Simulation summary

[PET-OMat-S (machine-learned potential)] AlIn (R-3m, No. 166) (remark: doubtful: it relaxed to a cell whose proportions differ from the given one's by over 8%): shear modulus (Hill average) = 6.75 GPa, Young's modulus (Hill average) = 19.31 GPa, energy relative to the P4/mmm structure = 11.25 meV/atom, Poisson's ratio (Hill average) = 0.430, longitudinal speed of sound in a polycrystal = 3.210 km/s, transverse speed of sound in a polycrystal = 1.127 km/s
[rev-vdW-DF2] MoS2Se2W, freestanding sheet, +3.2% uniaxial strain along a shortest lattice vector: energy relative to the unstrained cell = 11.11 meV/atom, uniaxial stress, positive in tension = 3.510 N/m